HSE06 gives Hf6InGaN (F-43m) (remark: doubtful: it includes the strain energy of another functional's geometry) an alloy formation enthalpy from the Fm-3m parent compounds Hf6In2N and Hf6Ga2N of 7.755 meV atom⁻¹.